Simulation summary

Formula & Symmetry & Case & Method & Remark & Surface energy σ [J/m²] & measured \\
\hline
TaGa2Al & I-4m2 & (100) surface, 5.7 Å film & PET-OMat-S (machine-learned potential) & - & 1.67 & - \\
ordered Sn0.2Ge0.8Se0.2Te0.8 & #160 & (11-20) slab, thickness t = 6.3 Å & PET-OMAD-S (machine-learned potential) & - & 0.50 & - \\
CoNi2Cu3 & #47 & (110) slab, thickness t = 8.2 Å & DFT-PBEsol & doubtful: it includes the strain energy of another functional's geometry & 2.34 & - \\
InGaAsSb & P3m1 & (11-20) surface, 8.7 Å film & DFT-PBE & - & 0.23 & - \\
Fe & #225 & (110) slab, thickness t = 10.8 Å & EAM (force field) & - & 2.38 & Fe (phase not stated): mean surface energy = 1.95 J/m² (crystal-vapour) \\
hcp Mg & - & (0001) slab, thickness t = 15.5 Å & EAM (force field) & - & 0.36 & Mg (P63/mmc): mean surface energy = 0.79 J/m² \\
BiSeCl & #62 & (010) slab, thickness t = 8.3 Å & DFT-PBE & - & 0.25 & - \\
zinc-blende GaP & F-43m & (110) surface, 9.6 Å film & DFT-PBEsol & - & 0.89 & surface energy = 1.9 J/m² (zinc-blende, (110) face) \\